Ag-doped Σ5 (310)[001] symmetric tilt grain boundary in fcc Rh (dopant on Rh site, 1.09 dopant atoms/nm²) was studied in PBEsol + Landauer transport (remark: the same calculation in r2SCAN missed its lab check on pure metals' clean boundaries; may not be converged), where its solute-induced increase in specific grain boundary resistance equals -0.015 fΩ m², its resistance–area product (RA) equals 0.528 fΩ m², its mean electron reflection probability equals 55.4 % and its area-normalized Landauer conductance equals 1.049 ×10¹⁵ S/m².
Within r2SCAN, interstitial C in Pd (Fm-3m) (most stable site, C next to 6 Pd) (remark: run without spin, though r2SCAN would give the crystal moments) is found to have a shortest C-Pd interatomic distance of 2.02 Å and a C offset from the nearest ideal Pd position of 1.96 Å.
the reaction cyclo[C(CH2CH3)(O)CCCHCH]* + O* → cyclo[C(CH2CH3)(O)CCCCH]* + OH* on Ru(10-15) was studied in optB88-vdW//rev-vdW-DF2 (remark: the same calculation in rev-vdW-DF2 missed its lab check), where its activation energy relative to the separately adsorbed reactants equals 1.90 eV.
Within LDA, magnesium- and hafnium-codoped wurtzite GaN, with 8.33% and 8.33% of cation sites occupied, respectively ((0001) film, +2% biaxial strain, one Ga40Mg4Hf4N48 SQS, single-domain) (remark: not checked against measurements) is found to have a piezoelectric coefficient e33 of 1.63 C/m2, a piezoelectric coefficient e31 of -0.36 C/m2, a piezoelectric coefficient e15 of -0.21 C/m2 and a clamped-film piezoelectric coefficient e31,f of -0.94 C/m2.